{"compound": "palladium silicide (Pd2Si)", "space_group": "P-62m", "system": "one Cl atom captured by the Si monovacancy, energetically most favorable Si site", "method": "r2SCAN+rVV10 on rescaled r2SCAN geometries", "remark": "not checked against measurements", "log₁₀ cv for 50% Cl trapping at 100 °C (cv in vacancies per host atom)": -35.0, "log₁₀ cv for 50% Cl trapping at 400 °C (cv in vacancies per host atom)": -19.6, "log₁₀ cv for 50% Cl trapping at 800 °C (cv in vacancies per host atom)": -12.5}
{"compound": "amorphous MgSiO3", "system": "one Kr atom, at one cell's bottleneck, in a ring of 3 Mg, 6 Si and 9 O atoms, centred 1.11 Å from the nearest atom of the undisturbed glass, closest contact Kr to O 2.61 Å", "method": "rev-vdW-DF2 on r2SCAN+rVV10 geometries", "remark": "not checked against measurements; a learned potential made the glass; bonds of the glass change; a lower path may be missing", "permeation energy barrier ΔE_perm (top of the easiest pathway through the glass, with the free gas as zero) [eV]": 4.33, "ETS − E_min for diffusion (TS: highest point of the easiest path through the glass, min: lowest-energy site) [eV]": 3.05}
{"compound": "a-Ga-Zn-O (cation ratio Ga:Zn = 1:5)", "system": "O atom (bonded to 2 Ga and 2 Zn; 2.59 Å from the defect) at interstitial H (charge -1; as H on metal; nearest metals Zn at 1.6 Å, Ga at 1.7 Å, Ga at 3.1 Å, Zn at 3.2 Å and Zn at 3.4 Å)", "method": "r2SCAN", "remark": "such values missed their lab check; a learned potential made the glass; usually not the lowest form at this charge", "oxygen-17 quadrupolar coupling C_Q [MHz]": 2.90, "quadrupolar asymmetry parameter ηQ": 0.89}
{"compound": "(100) HfF4 surface", "system": "reaction Hf(tfac)* + F* + Htfac(g) → Hf(tfac)2* + HF(g) (tfac = trifluoroacetylacetonate) at a top Hf atom (originally bonded to 6 F), cell area 1.52 nm²", "method": "HSE06-D3(BJ)//r2SCAN+rVV10", "remark": "not checked against measurements; a state may be metastable", "ligand-uptake reaction energy [eV]": -0.08}